First-principles data

At the transition-state theory on HSE06-D3(BJ)//r2SCAN+rVV10 (no better than guessing on published processes) level, the initial uptake of methylsilane with no inhibitor on Si(110), with one H on each top Si atom versus amorphous SiO2 with 4.1 OH per nm² (P_prec = 10 Pa) (remark: r2SCAN+rVV10 missed its lab check on sticking probabilities; first steps on ideal surfaces, not a film's selectivity; one patch of a glass that a learned potential made; the slab has a lower form; this approach missed its lab check on selectivity; uptake on H-terminated Si(110) may be too low) shows a log10 of the uptake rate on H-terminated Si(110) over that on SiO2 (400 °C) of -7.6, a log10 of the uptake rate on H-terminated Si(110) over that on SiO2 (500 °C) of -6.4 and a log10 of the uptake rate on H-terminated Si(110) over that on SiO2 (600 °C) of -5.5.